{"compound": "Sr2Pr2NiCrO8", "space_group": "#38", "method": "r²SCAN+U", "remark": "4f moments left out", "largest atomic moment [μB]": 1.68, "magnetisation [T]": 0.26, "lead of parallel spins over the best other order [meV per magnetic atom]": 2}
{"compound": "Cr3Mn4C3", "space_group": "#186", "method": "DFT (PBE)", "largest atomic moment [μB]": 0.96, "magnetisation [T]": 0.00, "size of the spin polarisation at Fermi level [%]": 0.0, "lead of parallel spins over the best other order [meV per magnetic atom]": -4}
{"compound": "HfMnAs", "space_group": "#129", "method": "r2SCAN meta-GGA", "largest atomic moment [μB]": 2.57, "magnetisation [T]": 0.59, "size of the spin polarisation at Fermi level [%]": 5, "lead of parallel spins over the best other order [meV per magnetic atom]": 35}
{"compound": "TlCuMn3Se4", "space_group": "#67", "method": "r2SCAN meta-GGA", "largest atomic moment [μB]": 4.07, "magnetisation [T]": 0.00, "lead of parallel spins over the best other order [meV per magnetic atom]": -348}